DFT results

We ran HSE06 on Al$_5$N$_2$AsSb$_2$ in R3m and found that its volume per atom is 18.3 Å^3/atom. We ran HSE06 on GaGe$_5$ in P$\bar{3}$m1 and found that its calculated bandgap is 0.00 eV. When AgIn2BiI6 in R3 is calculated with r2SCAN, the calculated bandgap is 1.64 eV. We ran rVV10 on HfLi$_2$Br$_6$ in P$\bar{3}$1m and found that its C$_{13}$ is 6.50 GPa, its C$_{33}$ is 28.69 GPa, its C$_{44}$ is 5.44 GPa and its Hill-averaged Poisson ratio is 0.270. When HfSnS2Se2 in P-3m1 (-0.5% biaxial strain in the (0001) plane) is calculated with r2SCAN+D3(BJ), the strain perpendicular to the (0001) plane is 0.298 %. We ran PET-OMat-S (machine-learned potential) on NiCoZrSi$_2$ in I$\bar{4}$m2 and found that its C$_{44}$ is 94.45 GPa, its Hill-averaged Poisson ratio is 0.295, its aggregate compressional wave velocity V$_P$ is 6.501 km/s, its speed of sound (shear waves, polycrystal) is 3.505 km/s and its Debye temperature (elastic) is 487.4 K. When alpha-PbF2 in Pnma is calculated with PBEsol, the enthalpy of formation is -2.35 eV per atom. In experiments on PbF2 (Pnma), the formation enthalpy is -664 kJ/mol (orthorhombic). When ZnPtTi in P4/nmm is calculated with r2SCAN, the theoretical density is 10.90 g/cm3, the average distance from each atom to its closest neighbor is 2.612 angstrom, the cell parameter a is 3.358 angstrom, the lattice constant c is 8.332 angstrom and the mean distance d$_{avg}$ of the 14 nearest atoms from the Zn site is 2.942 angstrom. We ran PBEsol on Mn$_2$CaAs$_2$ in P$\bar{3}$m1 (remark: not the ground state) and found that its calculated bandgap is 0.00 eV. When Sr2AlNbO6 in P4/mmm is calculated with HSE06, the enthalpy of formation is -3.10 eV per atom. We ran rSCAN on ZnSrBa in F$\bar{4}$3m and found that its volume per atom is 43.2 Å^3/atom. When Al$_4$Sb$_3$P in P$\bar{4}$3m is calculated with HSE06, the volume per atom is 26.9 Å^3/atom. We ran DSH on CdZnAt$_4$ in P222$_1$ (2 + 2 superlattice) and found that its calculated bandgap is 3.26 eV. We ran PBEsol on Hg$_2$GeSiAs$_4$ in I$\bar{4}$ (-2% uniaxial strain along [001]) and found that its lowest optical phonon frequency at Γ (imaginary shown as negative) is 22.50 cm⁻¹. We ran PBEsol on PbCs$_2$BrI$_3$ in Immm (+1.6% biaxial strain in the (001) plane) and found that its strain energy per atom is 2.582 meV per atom and its mean in-plane stress σ$_∥$ (positive = tensile) is 0.502 GPa. We ran rVV10 on Mg2VI6 in P-31m and found that its shear modulus (VRH average) is 11.04 GPa, its aggregate Young's modulus Y (VRH) is 28.17 GPa, its C$_{11}$ is 50.84 GPa, its C$_{12}$ is 15.02 GPa, its C$_{13}$ is 9.83 GPa and its C$_{33}$ is 27.31 GPa. When Zn$_6$YSb in P4/mmm is calculated with PBEsol, the volume per atom is 18.3 Å^3/atom. We ran r2SCAN on Cd$_2$HgS$_3$ in I$\bar{4}$m2 and found that its bulk elastic modulus is 60 GPa. We ran PET-MAD-S 1.6 (machine-learned potential) on W$_3$Nb$_2$Zr in P4/mmm (remark: without LO-TO splitting) and found that its highest phonon wavenumber at q = 0 (without LO–TO splitting) is 222 cm⁻¹. When CuLa$_2$Si in Fm$\bar{3}$m is calculated with HSE06, the calculated bandgap is 0.00 eV. We ran r2SCAN on PdRuAl$_2$ in Fm$\bar{3}$m (on the lattice of Hf2RuPd) and found that its average distance from each atom to its closest neighbor is 2.833 angstrom and its mean distance d$_{avg}$ of the 8 nearest atoms from the Al site is 2.833 angstrom. When NiPtAl2 in P4/mmm is calculated with PBEsol, the lowest optical phonon frequency at Γ (imaginary shown as negative) is 107.9 cm⁻¹. When BiSbO$_3$ in Pna2$_1$ is calculated with MACE-MPA-0 (machine-learned potential), the enthalpy of formation is -1.45 eV per atom. We ran vdW-DF-cx on As4Se3 in R-3m and found that its bulk elastic modulus is 53 GPa.